crystal & symmetry & case & theory & result \\
\hline
La$_{3}$Ti$_{2}$N$_{3}$O$_{4}$ & I-4m2 & biaxially strained by -4.5% in the (001) plane & CHGNet 0.3.0 (machine-learned potential) & energy relative to the unstrained cell 39.55 meV/atom; mean in-plane stress, positive in tension -10.11 GPa \\
Zn$_{4}$S$_{2}$SeTe & R3m & - & PBE & theoretical band gap 0.24 eV \\
Ag2TaSbO6 & R-3 & +3.6% shear strain between [1-100] and [0001] & HSE06@PBE & theoretical smallest direct gap 3.422 eV \\
NbMoPt$_{4}$Si$_{6}$ (niobium molybdenum platinum silicide) & Pm & - & PBEsol & volume 14.8 Å³/atom \\